Simulation summary

At the PET-OMat-S (machine-learned potential) level, Ta2Nb3N5 in P-6m2 shows an atomic volume of 11.0 Å3/atom.
At the r2SCAN level, Pb2ZrNbO6 in No. 123 (at 8 GPa) shows an atomic volume of 13.4 Å3/atom.